Computed values

compound & case & functional & remark & log10(k_Eyring/s⁻¹) per bond at 80 °C with 1 mol/L pre-associated etchant & log10(k_Eyring/s⁻¹) per bond at 160 °C with 1 mol/L pre-associated etchant \\
\hline
aqueous-phase scission of the Si-O linkage by H3PO4 with H3O⁺ in the Si(CH3)(OH)2-OSi(OH)3 cluster representing a low-κ organosilicate dielectric & 3 more waters included explicitly, 1 mol dm⁻³ etchant with its components already associated, proceeds associatively & PBE0-D3(BJ)/SMD//B3LYP-D4 & this method missed its lab check; the change with temperature is unreliable & -1.0 & -0.4 \\